When Al2B24C [Pnn2, No. 34] is calculated with r2SCAN meta-GGA, the shortest B–C bond length is 1.64 Å, the dNN(B–B) is 1.67 Å, the shortest Al–B bond length is 2.08 Å and the shortest Al–C bond length is 2.17 Å.

We ran r²SCAN+rVV10 on Ca4YTe5 [I4/mmm, No. 139] and found that its shortest Y–Te bond length is 3.10 Å and its shortest Ca–Te bond length is 3.14 Å.

When Y8GeP3Te4 [R-3m, No. 166] is calculated with r²SCAN+rVV10, the shortest Y–P bond length is 2.82 Å, the shortest Y–Ge bond length is 2.84 Å and the shortest Y–Te bond length is 3.11 Å.

We ran r2SCAN meta-GGA on ordered Ni3Sn0.25Ge0.75 [P4/mmm, No. 123] and found that its shortest Ni–Ge bond length is 2.48 Å, its dNN(Ni–Ni) is 2.49 Å and its shortest Ni–Sn bond length is 2.53 Å.

When Ba3Pt2Au [Cmmm] is calculated with r2SCAN meta-GGA, the shortest Ba–Pt bond length is 3.28 Å and the shortest Ba–Au bond length is 3.36 Å.

When C14H18CoN12O8 [P-1, No. 2] is calculated with r²SCAN+rVV10, the shortest O–H bond length is 0.97 Å, the shortest C–H bond length is 1.08 Å, the shortest C–O bond length is 1.26 Å, the dNN(N–N) is 1.31 Å, the shortest C–N bond length is 1.33 Å and the shortest Co–O bond length is 2.06 Å.

When Mg4MnTa3N8 [R-3m] is calculated with r2SCAN meta-GGA, the shortest Ta–N bond length is 2.12 Å, the shortest Mg–N bond length is 2.18 Å and the shortest Mn–N bond length is 2.19 Å.

We ran r2SCAN meta-GGA on Sc3GaO [C2/c, No. 15] and found that its shortest Sc–O bond length is 2.07 Å and its shortest Sc–Ga bond length is 2.84 Å.